tetragonal AlGa5Y (P4/mmm)
functional: DFT-r2SCAN
lightness in the CIE L*a*b* color space: 90
CIELAB a* (+ red, − green): -1
CIE b*: -1
C*: 1

tetragonal Al3Zn4AgLa2 (P-4m2)
functional: DFT-r2SCAN
lightness in the CIE L*a*b* color space: 80
CIELAB a* (+ red, − green): -1
CIE b*: 2
C*: 2

monoclinic Sc6Te3SeS2 (C2/m)
functional: DFT-r2SCAN
lightness in the CIE L*a*b* color space: 67
CIELAB a* (+ red, − green): 4
CIE b*: 17
C*: 18

tetragonal IrFe2Si (P4mm)
functional: DFT-r2SCAN
lightness in the CIE L*a*b* color space: 80
CIELAB a* (+ red, − green): 2
CIE b*: 9
C*: 9

monoclinic Ag5Br6 (C2/m)
functional: r2SCAN+rVV10
lightness in the CIE L*a*b* color space: 37
CIELAB a* (+ red, − green): -3
CIE b*: -10
C*: 10

monoclinic Ga2ZnAu (P21/m)
functional: DFT-r2SCAN
lightness in the CIE L*a*b* color space: 88
CIELAB a* (+ red, − green): -1
CIE b*: -3
C*: 3

rhombohedral PtLa2Se (R-3m)
functional: r2SCAN+rVV10
lightness in the CIE L*a*b* color space: 49
CIELAB a* (+ red, − green): 7
CIE b*: -13
C*: 15

orthorhombic RhLa2Si3 (Fmmm)
functional: DFT-r2SCAN
lightness in the CIE L*a*b* color space: 75
CIELAB a* (+ red, − green): 0.00
CIE b*: 3
C*: 4